- vacancy on a four-coordinated site in the polar phase of HfO₂ for Δμ(O) = −2 eV: VASP (PBEsol, Makov-Payne) depth of the first electron 1.94 eV, relaxation energy of the first electron 1.15 eV, optical depth of the first electron 3.09 eV, binding energy 0.000 eV